We ran hybrid DFT (HSE06) on a neutral missing Pd atom (v(Pd)) in PdNi3GeSi3 (Pm) (32-atom cell) and found that its density of states within about 0.4 eV of the Fermi energy is 0.226 states/eV per atom.
When a neutral missing Cu atom (v(Cu)) (next to 7 Au, 4 Cu and 1 Pt) in PtAu5Cu6 (Immm) (36-atom cell) is calculated with hybrid DFT (HSE06), the density of states within about 0.4 eV of the Fermi energy is 0.196 states/eV per atom.